Computed values

rev-vdW-DF2 predicts that Nb substituting for W in an isolated 2H-WSe2 monolayer biaxially stretched by 2% has a most stable charge with Fermi level in mid gap of -1 e.
hybrid DFT (HSE06) predicts that Ge adatom on free-standing monolayer 2H-WS2 has a most stable charge with Fermi level in mid gap of 0.00 e, a highest stable charge of 1 e and a lowest stable charge of 0.00 e.